Simulation summary

1. 4H-SiC, Mg-P pair (Mg(Si)–P(Si)), 4H polytype, charge +1, spin 1, on the quasi-cubic site of Si and the quasi-cubic site of Si, about C1 symmetry, nucleus: C with 3 Si at 1.83 to 1.84 Å and 1 Mg at 2.10 Å, 3.42 Å from the atom with the most spin: r2SCAN on HSE06 geometries atomic spin population (Voronoi partitioning) 0.193 electrons
2. monoclinic HfO2 in No. 14, N-Li pair (N(O)–Li(i)), charge -1, spin 1/2, on the O site with 4 Hf at a mean 2.20 Å, about C1 symmetry, nucleus: Hf with 7 O at 2.05 to 2.24 Å, 3.41 Å from the atom with the most spin: r2SCAN on HSE06 geometries (remark: this charge is never the stable one) atomic spin population (Voronoi partitioning) 0.027 electrons